Simulation summary

(110) Mo₃Ge₂Si₄ surface (space group I4/mmm), 9.1 Å film; BEEF-vdW (remark: doubtful: it includes the strain energy of another functional's geometry); E_surf 2.1 J m-2